DFT results

According to r²SCAN, N₅PY₃ [I4/mcm, #140] has a magnetic moment of 0.08 μB per atom.